Calculated properties

ωB97M-V/SMD//B3LYP-D4 predicts that the intermediate in the aqueous cleavage of the Al-N bond of Al(NH2)2(NH3)-NHAl(NH2)2(NH3) (a cluster model of AlN) by HF with H3O⁺ (3 further explicit waters, etchant at 1 mol/L, its parts already together, a path on which the metal first binds the new group; at this point: with the bond whole and a new group other than water on the metal) has a Al-N Wiberg bond order (bond to the leaving group) of 0.42, an intrinsic atomic orbital charge on the central Al of 1.43 e and an intrinsic atomic orbital charge on the leaving N of -1.00 e.
ωB97M-V/SMD//B3LYP-D4 predicts that TS2 (Al–N bond cleavage, AlN model cluster AlCl2(H2O)-NHAl(OH)2(H2O), aqueous HF + H3O⁺ etchant) (3 further explicit waters, etchant at 1 mol/L, its parts already together, a path on which the metal first binds the new group; at this point: Al-N breaks) has a Al-N Wiberg bond order (bond to the leaving group) of 0.08, an intrinsic atomic orbital charge on the central Al of 1.26 e and an intrinsic atomic orbital charge on the leaving N of -1.09 e.